Q: What does PET-OMAD-S (machine-learned potential) give for InGaAsSb [P3m1]?
A: The formation energy is -0.16 eV per atom.